Si self-diffusion along the Σ5 (210)[001] symmetric tilt grain boundary in diamond-cubic Si, charge 0 | HSE06 hybrid DFT (remark: not checked against measurements) | vacancy formation energy E$_v$^f (Si) 2.17 eV | E$_f$(Si_i) 2.84 eV